- Sc2InGaO6 (R3): DFT-PBEsol lowest zone-centre optic mode frequency (negative when imaginary) 149.2 1/cm, average ε∞ 4.744, long-wavelength index of refraction (isotropic average) 2.178, birefringence Δn (ne − no) -0.059
- monoclinic SiSe2 (P21/c): HSE06+D3(BJ) theoretical band gap 3.29 eV; vs measured: SiSe2 (phase not stated): band gap = 2.4 eV
- tetragonal Y5CuIn4 (P4/mmm): DFT (r2SCAN) mass density 6.344 g cm⁻³, mean NN distance 3.193 Å, lattice parameter a 3.535 Å, cell parameter along the c axis 20.26 Å, mean distance between the copper site and the 8 closest atoms 3.011 Å
- tetragonal Sn3CoNi12 (P4/mmm): DFT-PBEsol formation energy per atom -0.15 eV per atom
- triclinic PdO2F2 (P-1), +2.4% biaxial strain in the (100) plane: rev-vdW-DF2 CBM effective mass 2.02 m_e
- hexagonal Ru9Ni (P-6m2): DFT-PBEsol formation energy per atom 0.03 eV per atom
- tetragonal Zr2AgNi3In2 (P-4m2), +3% uniaxial strain along [001], other dimensions held: PET-OMat-S (machine-learned potential) total energy per atom referenced to zero strain 6.596 meV atom⁻¹, σ (uniaxial, tension positive) 4.081 GPa
- orthorhombic Pt2Pd3Ni3 (Pmmm), on the lattice of Fe2Pd3Ni3: HISS (remark: doubtful: the cell isn't fully relaxed) theoretical band gap 0.00 eV